{"formula": "NbNi₃Se₅", "sg": "Pnma, No. 62", "xc": "r2SCAN+rVV10", "highest magnetic moment on any atom [μ_B]": 0.99, "magnetization [T]": 0.00, "absolute DOS spin polarization at EF [%]": 0.00}
{"formula": "Fe2GeO5", "sg": "P-1", "xc": "HSE06 hybrid DFT", "highest magnetic moment on any atom [μ_B]": 4.04, "magnetization [T]": 0.00, "ferromagnetic stabilization energy relative to the lowest competing magnetic order [meV per magnetic atom]": -38}
{"formula": "In₅AlO₄", "sg": "P4/nmm, No. 129", "xc": "r2SCAN meta-GGA", "volumetric mass density [g/cm^3]": 6.12, "formation energy ΔEcp relative to the most competing phases [meV per atom]": 174, "cohesive energy Ec [eV per atom]": 4.12, "density of states at the Fermi energy [per eV per atom]": 0.21}
{"formula": "FeCo3", "sg": "Fm-3m", "case": "(111) surface", "xc": "r2SCAN meta-GGA", "γ_surf [J/m^2]": 2.63}
{"formula": "KNi6O12", "sg": "I4/m", "xc": "r2SCAN meta-GGA", "net magnetic moment μ [μ_B/atom]": 0.05}
{"formula": "Ba₂GdRuO₆", "sg": "Fm-3m, No. 225", "xc": "r2SCAN meta-GGA", "highest magnetic moment on any atom [μ_B]": 6.82, "magnetization [T]": 0.00, "ferromagnetic stabilization energy relative to the lowest competing magnetic order [meV per magnetic atom]": -44.4}
{"formula": "CsFe₁₂Si₁₆O₄₈", "sg": "P2, No. 3", "xc": "r2SCAN+U+rVV10", "modulus of elasticity in shear [GPa]": 31, "elastic modulus [GPa]": 78}
{"formula": "Sr2LaSbO6", "sg": "P21/c", "xc": "r2SCAN meta-GGA", "bulk elastic modulus [GPa]": 130}
{"formula": "ZrVSbO₇", "sg": "P2₁/m, No. 11", "xc": "r2SCAN+rVV10", "enthalpy of formation [eV per atom]": -2.56}
{"formula": "Tl2Hg2Cd4Te7", "sg": "Cm", "xc": "r2SCAN+rVV10", "calculated electronic band gap [eV]": 0.96}
{"formula": "SrOs₂O₆", "sg": "P-31m, No. 162", "xc": "HSE06 hybrid DFT", "calculated min. direct gap [eV]": 2.47}
{"formula": "BiMoO₃", "sg": "P-1, No. 2", "xc": "r2SCAN+rVV10", "enthalpy of formation [eV per atom]": -1.72}
{"formula": "MgMnVO₄", "sg": "Imma, No. 74", "xc": "r2SCAN+U", "net magnetic moment μ [μ_B/atom]": 0.00}
{"formula": "MgCoPdO3", "sg": "P21/m", "xc": "r2SCAN+U", "mean atomic volume [Å³/atom]": 10.2}
{"formula": "Fe₂CoCu", "sg": "P4/mmm, No. 123", "case": "double counting: fixed, bands: pbesol, kelvin: 600", "xc": "PBEsol+DMFT at 600 K with a fixed double counting, paramagnetic", "paramagnetic DMFT band gap [eV]": 0.0, "largest long-time local moment (z component, paramagnetic DMFT) [μ_B]": 2.31, "largest unscreened (instantaneous) local moment along one axis within DMFT [μ_B]": 2.61}
{"formula": "Ca(BrO₃)₂ (011) surface", "sg": "Fdd2, No. 43", "xc": "r2SCAN meta-GGA", "γ_surf [J/m^2]": 0.34}